At the TM level, In6Al2O (Fm-3m) shows a near-Fermi-level density of states (DOS, window half-width ≈ 0.2 eV) of 0.455 states/eV per atom.